Simulation summary

When a (101) slab of tetragonal Mn₆FeRh in P4/mmm is calculated with DFT (r2SCAN), the surface formation energy is 2.03 J/m².

We ran DFT (r2SCAN) on rhombohedral Sc₄CoNi₂ in R3̄m and found that its volume is 17.4 Å^3/atom.

When trigonal SrMg₂N₂ in P3̄m1 is calculated with fully quasi-harmonic phonons in HSE06 (with r²SCAN's k-mesh correction), the full-QHA orientation-averaged linear expansion coefficient αL at 300 K with the HSE06 hybrid functional is 11.7 ppm/°C.

We ran TASK on trigonal RbCu₃O₂ in P3̄m1 and found that its calculated band gap Eg is 2.21 eV.

When a (110) slab of cubic Cu₃Ge (tricopper germanide) in Pm3̄m is calculated with DFT (r2SCAN), the surface formation energy is 1.23 J/m².

When O3-NaTiO₂ is calculated with DFT (r2SCAN), the mass per unit volume is 4.02 g/cm^3, the signed distance to the hull of all other phases (positive above) is -4 meV atom⁻¹, the crystal binding energy relative to isolated atoms is 5.56 eV per atom and the D(EF) is 0.29 per eV per atom.

When monoclinic Mg₅CdS₆ in C2/m is calculated with DFT (r2SCAN), the net spin moment is 0.00 Bohr magnetons per atom.

We ran r²SCAN+rVV10 on SnGe2O6 in P42/mnm and found that its ΔHf is -1.88 eV per atom.

When BaBS3 in P21/c is calculated with r²SCAN+rVV10, the ΔHf is -1.28 eV per atom.

We ran Boltzmann equation in r²SCAN, with B's mass set to 26.5 on orthorhombic FeB₂ (iron diboride) in Pnma (temperature: 300, mass of: B, mass: 26.5) and found that its coherence fraction κC/(κP + κC) at 300 K from r2SCAN BTE calculations with one element's mass modified is 0.94 %, its Γ_4ph/Γ_total of heat-carrying phonons at 300 K (r2SCAN, BTE, mass of one element changed) is 5.2 %, its Λ50 at 300 K (phonon BTE, r2SCAN, mass of one element changed) is 48.1 nm, its r2SCAN phonon thermal conductivity in the a direction at 300 K from Boltzmann transport theory with one element's mass artificially altered is 31.43 W/m-K, its phonon thermal conductivity along the b axis at T = 300 K from r²SCAN Boltzmann transport calculations with the mass of one atomic species modified is 38.60 W/m-K and its c-axis lattice thermal conductivity at 300 K from the Boltzmann transport equation in r2SCAN with the atomic mass of one element altered is 33.30 W/m-K.

When a (221) slab of tetragonal Nb₄NiGe in P4/mcc (ISPIN = 1) is calculated with DFT (r2SCAN), the work function φ is 4.13 eV.

When Sc2OsPb in P4/mmm is calculated with DFT (r2SCAN), the mean interband contribution to Im ε between 800 and 2500 nm is 33.3, the average 700–1350 nm optical absorption per particle volume for a small spherical nanoparticle in water is 5.7 μm² per μm³ and the average 400–700 nm optical absorption per particle volume for a small spherical nanoparticle in water is 12.0 μm² per μm³.